Calculated properties

Within r²SCAN ΔSCF, Al on Zr's site next to Ta on Hf's site in HfZrO4 [Pc] (polar orthorhombic phase, Hf and Zr in alternate (001) planes, charge -2, atom: Ta with 6 O at 1.98 to 2.19 Å and 1 Zr at 2.91 Å, part of the defect) (remark: such values missed their lab check, which had only other elements; the frozen core may make Ta's shifts 10 to 20% too large) is found to have a core-level Ta 4f binding-energy shift (relative to Ta on Hf's site at charge +1) of -2.54 eV, an initial-state part of the Ta 4f shift (relative to Ta on Hf's site at charge +1) of -2.11 eV and a final-state (screening) part of the Ta 4f shift (relative to Ta on Hf's site at charge +1) of -0.43 eV.